GGA-PBEsol gives Nb7Cu (space group No. 123) (at the lattice parameters of Nb7Au) (remark: without LO-TO splitting) a top zone-centre optical mode of 236 cm-1. GGA-PBEsol gives D022 TaNi3 (space group I4/mmm) (-2.4% biaxial strain in the (100) plane) (remark: without LO-TO splitting) a top zone-centre optical mode of 263 cm-1.